Computed values

An H atom (neighbours In at 1.81 Å (which has 4 O), In at 2.02 Å (5 O); nearest O at 2.61 and 2.71 Å) at interstitial H (charge -1; as H on metal; nearest metals In at 1.8 Å, In at 2.0 Å, Ga at 3.0 Å, Ga at 3.0 Å and In at 3.1 Å) in amorphous form of InGaZnO4 was studied in HSE06 on r2SCAN geometries (remark: such values missed their lab check, which had only other elements; a learned potential made the glass; usually not the lowest form at this charge; includes a lasting rearrangement of the glass), where its ²H C_Q equals 0.057 MHz and its asymmetry parameter η of the electric field gradient tensor equals 0.36.